Q: What does r2SCAN ΔSCF on r2SCAN+rVV10 geometries give for a Si atom (in Cl2HSi; bonded to H and 2 Cl, and to As of the surface) of reacted SiHCl3 (split into Cl2HSi (on As) and Cl (on Ga)) on clean (110)-oriented GaAs surface (coverage 0.74 per nm²) (remark: not checked against measurements; other products may be lower)?
A: The ΔE_b(Si 2p3/2) relative to the Si site with bonds to H and 3 Cl in an isolated SiHCl₃ molecule is -2.50 eV, the Si 2p3/2 initial-state CLS relative to the Si bonded to H and 3 Cl in the free SiHCl₃ molecule is -0.21 eV and the final-state component of the Si 2p3/2 core-level shift (CLS) vs. Si bonded to H and 3 Cl in gas-phase SiHCl₃ is -2.29 eV.

Q: What does r2SCAN ΔSCF on r2SCAN+rVV10 geometries give for a Si atom (in Cl3Si; bonded to 3 Cl, and to Pt of the surface) of reacted Si2Cl6 (split into Cl3Si (on Pt), Cl2Si (on Pt) and Cl (on Pt)) on bare Pt(111) surface (coverage 0.94 per nm²) (remark: not checked against measurements; other products may be lower)?
A: The vacuum-referenced Si 2p3/2 binding-energy shift (work function of the adsorbate-free surface added) vs. gas-phase Si₂Cl₆ (Si bonded to 3 Cl and Si) is -1.93 eV, the Si 2p3/2 BE shift due to initial-state effects (reference: Si attached to 3 Cl and one other Si in an isolated Si₂Cl₆ molecule, after addition of the work function of the surface without adsorbate) is 0.26 eV and the final-state part of ΔBE(Si 2p3/2) vs. Si bonded to 3 Cl and Si in Si₂Cl₆(g) (work function Φ of the adsorbate-free surface added) is -2.19 eV.

Q: What does PBEsol ΔSCF on r2SCAN+rVV10 geometries give for a Si atom (in a molecule with no bond to the surface; bonded to H, 2 O and C) of intact adsorbed SiHMe(OEt)2 on SiO₂(101) (α-cristobalite, single SiOH: 4.9 nm⁻²) (coverage 0.61 per nm²) (remark: not checked against measurements)?
A: The core-level Si 2p3/2 binding-energy shift (relative to Si bonded to H, 2 O and C in gaseous SiHMe(OEt)2) is 0.55 eV.

Task: estimate the PBEsol ΔSCF on r2SCAN+rVV10 geometries result for a Si atom (bonded to 2 Si and 2 Ti of the surface) of reacted SiCl2 (split into Si (on Si and Ti) and 2 × Cl (on Ti)) on bare C54-TiSi2(001) (coverage 0.64 per nm²) (remark: not checked against measurements; the thin slab distorts; the surface is metastable, as it has a lower form; other products may be lower).
Answer: E_B(Si 2p3/2) + Φ(adsorbate-free surface) − E_B(Si 2p3/2 of Si bonded to 2 Cl in gas-phase SiCl₂) -6.86 eV

Task: estimate the RPBE ΔSCF on r2SCAN+rVV10 geometries result for a Si atom (in I2Si; bonded to 2 I, and to Ta of the surface) of reacted SiI4 (split into I2Si (on Ta) and 2 × I (on Ta)) on distorted form of the adsorbate-free c-TaN(100) surface (coverage 0.65 per nm²) (remark: not checked against measurements; the thin slab distorts; the surface is metastable, as it has a lower form; the slab is probably too thin, so it may be 0.4 eV off; other products may be lower).
Answer: E_B(Si 2p3/2) + Φ(adsorbate-free surface) − E_B(Si 2p3/2 of Si bonded to 4 I in gas-phase SiI₄) -5.64 eV

Q: What does PBEsol ΔSCF on r2SCAN+rVV10 geometries give for a Si atom (in SiH2; bonded to 2 H, and to N and Si of the surface) of reacted Si2H6 (split into SiH2 (on N and Si), H (on Si) and SiH3 (on N and Si)) on pristine β-Si₃N₄(0001) (coverage 0.67 per nm²) (remark: not checked against measurements; the surface is metastable, as it has a lower form; other products may be lower)?
A: The Si 2p3/2 core-level shift with respect to Si bound to 3 H and another Si in gaseous Si₂H₆ is -0.38 eV.

Q: What does r2SCAN ΔSCF on r2SCAN+rVV10 geometries give for a Si atom (in Cl2Si; bonded to 2 Cl, and to 2 O of the surface) of the adsorbed product of the step SiCl3* → SiCl2* + Cl* (earlier: Si2Cl6 dissociates at its bond to SiCl3; SiCl3 = trichlorosilyl) on bare monoclinic HfO2(-111) (coverage 0.76 per nm²) (remark: not checked against measurements; the product may have lower forms)?
A: The Si 2p3/2 core-level shift with respect to Si bound to 3 Cl and another Si in gaseous Si₂Cl₆ is -0.88 eV, the initial-state contribution to the Si 2p3/2 core-level shift relative to Si bonded to 3 Cl and Si in gas-phase Si₂Cl₆ is -0.18 eV and the final-state contribution to the Si 2p3/2 core-level shift relative to Si bonded to 3 Cl and Si in gas-phase Si₂Cl₆ is -0.70 eV.

Task: estimate the HSE06 ΔSCF on r2SCAN+rVV10 geometries result for a Si atom (in Cl3Si; bonded to 3 Cl, and to O of the surface) of the adsorbed product of the step O-H* + SiCl4 → O-SiCl3* + HCl on (2×1)-reconstructed Ge(100) surface with one Ge–OH and one Ge–H per dimer, all Ge–OH on the same side of the row (coverage 0.78 per nm²) (remark: not checked against measurements; the product may have lower forms).
Answer: ΔE_B(Si 2p3/2) relative to Si bound to 4 Cl in SiCl₄(g) -2.05 eV

Q: What does HSE06 ΔSCF on r2SCAN+rVV10 geometries give for a Si atom (in Cl5Si2; bonded to 2 Cl and Si, and to O of the surface) of the adsorbed product of the step O-H* + Si2Cl6 → O-Si(SiCl3)Cl2* + HCl (SiCl3 = trichlorosilyl) on Si₀.₅Ge₀.₅(100) with OH and H coadsorbed at the Si and Ge sites, respectively, of every dimer, on alternate sides of the row (coverage 0.82 per nm²) (remark: not checked against measurements; one random arrangement of the alloy; the product may have lower forms)?
A: The Si 2p3/2 core-level shift with respect to Si bound to 3 Cl and another Si in gaseous Si₂Cl₆ is -1.85 eV.

Q: What does r2SCAN ΔSCF on r2SCAN+rVV10 geometries give for a Si atom (in SiH3; bonded to 3 H, and to O of the surface) of the adsorbed product of the step O-H* + SiH3(NiPr2) → O-SiH3* + HNiPr2 on hydroxylated m-ZrO₂(-111) surface with terminal OH, bridging OH and H₂O coverages of 2.3, 2.3 and 2.3 nm⁻² (coverage 0.75 per nm²) (remark: not checked against measurements; the product may have lower forms)?
A: The Si 2p3/2 binding energy shift relative to Si bonded to 3 H and N in gas-phase SiH₃(NiPr₂) is -0.36 eV, the initial-state effect on the Si 2p3/2 BE shift relative to the Si atom bonded to 3 H and N in SiH₃(NiPr₂) vapor is 0.71 eV and the screening contribution to the Si 2p3/2 CLS relative to gas-phase SiH₃(NiPr₂) (Si bonded to 3 H and N) is -1.07 eV.